First-principles data

Formula & Case & Functional & Remark & Result \\
\hline
amorphous 2:3:1 indium-gallium-zinc oxide & In atom (bonded to 5 O; 3.44 Å from the defect) at an O vacancy holding two H (charge 0; as two H on metals; the missing O was bonded to 2 In, 1 Ga and 1 Zn; nearest metals In at 1.8 Å, Ga at 2.1 Å, Zn at 2.4 Å, In at 2.4 Å and In at 3.4 Å) & DFT-r2SCAN & such values missed their lab check, which had only other elements; a learned potential made the glass & QCC C_Q for In-115 -156 MHz; η (EFG) 0.86 \\
amorphous 2:1:1 indium-gallium-zinc oxide & In atom (bonded to 5 O; to 6 O without the defect; 2.36 Å from the defect) at an O vacancy (charge +2; the missing O was bonded to 3 In and 1 Zn; nearest metals In at 2.4 Å, Zn at 2.5 Å, In at 2.6 Å, In at 2.6 Å and In at 3.4 Å) & HSE06 on r2SCAN geometries & such values missed their lab check, which had only other elements; a learned potential made the glass; the sign means little, as η is near 1 & QCC C_Q for In-115 -274 MHz \\
a-InGaZnO4 at a low density of 5.53 g/cm³ & In atom (bonded to 5 O; to 6 O without the defect; 2.64 Å from the defect) at an O vacancy holding one H (charge -1; as H on metal; the missing O was bonded to 2 In and 1 Ga; nearest metals Ga at 2.0 Å, In at 2.6 Å, In at 2.9 Å, Ga at 2.9 Å and Zn at 3.3 Å) & LAK on r2SCAN geometries & such values missed their lab check, which had only other elements; a learned potential made the glass; metals trap two of the electrons, and in HSE06 such forms are almost never as stable as charge +1 & QCC C_Q for In-115 222 MHz \\
amorphous 5:1:3 indium-gallium-zinc oxide & In atom (bonded to 6 O; 3.35 Å from the defect) at an O vacancy (charge +2; the missing O was bonded to 1 In, 1 Ga and 2 Zn; nearest metals Zn at 2.0 Å, Zn at 2.3 Å, In at 2.6 Å, Ga at 2.9 Å and Ga at 3.2 Å) & HSE06 on r2SCAN geometries & such values missed their lab check, which had only other elements; a learned potential made the glass; includes a lasting rearrangement of the glass & QCC C_Q for In-115 -220 MHz \\
amorphous 3:1:2 indium-gallium-zinc oxide & In atom (neighbours O at 2.04, 2.05, 2.14 and 2.18 Å; nearest metal Ga at 3.06 Å; 3.31 Å from the defect) at an O vacancy (charge +2; the missing O was bonded to 2 In and 1 Ga; nearest metals Ga at 2.4 Å, In at 2.6 Å, Ga at 3.2 Å, In at 3.3 Å and Zn at 3.4 Å) & HSE06 on r2SCAN geometries & such values missed their lab check, which had only other elements; a learned potential made the glass & QCC C_Q for In-115 368 MHz; η (EFG) 0.71 \\
amorphous 1:2:1 indium-gallium-zinc oxide & In atom (bonded to 6 O; 3.59 Å from the defect) at an O vacancy holding one H (charge +1; as H on metal; the missing O was bonded to 1 Ga and 3 Zn; nearest metals Zn at 1.7 Å, Zn at 1.9 Å, Zn at 2.1 Å, Ga at 2.7 Å and In at 3.5 Å) & HSE06 on r2SCAN geometries & such values missed their lab check, which had only other elements; a learned potential made the glass & QCC C_Q for In-115 -233 MHz \\
In-Ga-O in the amorphous phase (In:Ga at. ratio 1:2) & In atom (bonded to 5 O at 2.06 to 2.23 Å), non-defective cell, melt-quench realization 1 & r2SCAN with semicore states & such values missed their lab check, which had only other elements; a learned potential made the glass & QCC C_Q for In-115 295 MHz \\
In-Zn-O in the amorphous phase (In:Zn at. ratio 2:1) & In atom (bonded to 6 O at 2.10 to 2.36 Å), non-defective cell, melt-quench realization 2 & r2SCAN with semicore states & such values missed their lab check, which had only other elements; a learned potential made the glass & QCC C_Q for In-115 234 MHz \\
amorphous In-Ga-Zn oxide (In:Ga:Zn = 5:1:6) & In atom (bonded to 5 O; 3.73 Å from the defect) at interstitial H (charge -1; as H on metal; nearest metals Zn at 1.7 Å, Zn at 1.7 Å, Ga at 2.8 Å, Zn at 3.0 Å and In at 3.1 Å) & DFT-r2SCAN & such values missed their lab check, which had only other elements; a learned potential made the glass; usually not the lowest form at this charge & QCC C_Q for In-115 -269 MHz; η (EFG) 0.68 \\
amorphous In-Ga-Zn oxide (In:Ga:Zn = 1:3:2) & In atom (bonded to 6 O; 3.54 Å from the defect) at an O vacancy holding one H (charge +1; as H on metal; the missing O was bonded to 1 In and 2 Ga; nearest metals Ga at 1.9 Å, Ga at 1.9 Å, In at 2.7 Å, Zn at 3.4 Å and In at 3.5 Å) & LAK on r2SCAN geometries & such values missed their lab check, which had only other elements; a learned potential made the glass & QCC C_Q for In-115 92 MHz \\
amorphous In-Ga-Zn oxide (In:Ga:Zn = 2:2:1) & In atom (bonded to 6 O; 3.49 Å from the defect) at interstitial H (charge -1; as H on metal; nearest metals Ga at 1.6 Å, In at 1.9 Å, Ga at 2.7 Å, Zn at 3.1 Å and Ga at 3.2 Å) & HSE06 on r2SCAN geometries & such values missed their lab check, which had only other elements; a learned potential made the glass; usually not the lowest form at this charge & QCC C_Q for In-115 -200 MHz \\
amorphous In-Ga oxide (In:Ga = 3:1) & In atom (with a share of the trapped electrons; neighbours O at 2.07, 2.14 and 2.15 Å; nearest metal In at 2.87 Å; 1.81 Å from the defect) at an O vacancy (charge 0; the missing O was bonded to 4 In; nearest metals In at 1.8 Å, In at 2.2 Å, In at 2.3 Å, In at 2.4 Å and Ga at 3.6 Å) & HSE06 on r2SCAN geometries & such values missed their lab check, which had only other elements; a learned potential made the glass & QCC C_Q for In-115 259 MHz; η (EFG) 0.12 \\
amorphous 3:1:1 indium-gallium-zinc oxide & In atom (bonded to 6 O; 3.96 Å from the defect) at interstitial H (charge -1; as H on metal; nearest metals Zn at 1.7 Å, In at 1.9 Å, Zn at 2.5 Å, Ga at 3.0 Å and In at 3.1 Å) & DFT-r2SCAN & such values missed their lab check, which had only other elements; a learned potential made the glass; usually not the lowest form at this charge & QCC C_Q for In-115 -179 MHz; η (EFG) 0.16 \\
amorphous 10:1:1 indium-gallium-zinc oxide & In atom (bonded to 6 O at 2.07 to 2.63 Å), non-defective cell, melt-quench realization 3 & r2SCAN with semicore states & such values missed their lab check, which had only other elements; a learned potential made the glass; the sign means little, as η is near 1 & QCC C_Q for In-115 284 MHz \\
In-Ga-O in the amorphous phase (In:Ga at. ratio 1:1) & In atom (bonded to 5 O; to 6 O without the defect; 3.89 Å from the defect) at an O vacancy (charge 0; the missing O was bonded to 4 In; nearest metals In at 1.7 Å, In at 2.1 Å, In at 2.5 Å, In at 2.6 Å and Ga at 3.8 Å) & LAK on r2SCAN geometries & such values missed their lab check, which had only other elements; a learned potential made the glass; includes a lasting rearrangement of the glass & QCC C_Q for In-115 349 MHz \\
amorphous 4:1:1 indium-gallium-zinc oxide & In atom (bonded to 4 O at 2.02 to 2.09 Å), non-defective cell, melt-quench realization 4 & r2SCAN with semicore states & such values missed their lab check, which had only other elements; a learned potential made the glass & QCC C_Q for In-115 -160 MHz \\
amorphous 1:1:2 indium-gallium-zinc oxide & In atom (with a share of the trapped electrons; neighbours O at 2.08, 2.31, 2.38 and 2.38 Å; nearest metal Zn at 2.53 Å; 2.63 Å from the defect) at an O vacancy (charge 0; the missing O was bonded to 2 In and 2 Zn; nearest metals Zn at 1.7 Å, In at 2.2 Å, In at 2.6 Å, Zn at 3.0 Å and Ga at 3.1 Å) & HSE06 on r2SCAN geometries & such values missed their lab check, which had only other elements; a learned potential made the glass & QCC C_Q for In-115 -458 MHz; η (EFG) 0.25 \\
amorphous 2:1:3 indium-gallium-zinc oxide & In atom (bonded to 5 O; 2.97 Å from the defect) at an O vacancy (charge 0; the missing O was bonded to 1 In and 2 Zn; nearest metals In at 1.2 Å, Zn at 2.3 Å, Zn at 2.4 Å, In at 3.0 Å and Zn at 3.1 Å) & LAK on r2SCAN geometries & such values missed their lab check, which had only other elements; a learned potential made the glass; includes a lasting rearrangement of the glass & QCC C_Q for In-115 -253 MHz \\
amorphous In-Ga-Zn oxide (In:Ga:Zn = 4:2:3) & In atom (neighbours O at 2.13, 2.14, 2.18, 2.20, 2.20 and 2.26 Å; nearest metal Ga at 3.04 Å; 3.17 Å from the defect) at interstitial H (charge +1; as a hydroxyl; nearest metals Ga at 2.4 Å, In at 2.7 Å, Ga at 2.8 Å, In at 2.8 Å and In at 2.8 Å) & DFT-r2SCAN & such values missed their lab check, which had only other elements; a learned potential made the glass; the sign means little, as η is near 1 & QCC C_Q for In-115 -40 MHz; η (EFG) 0.90 \\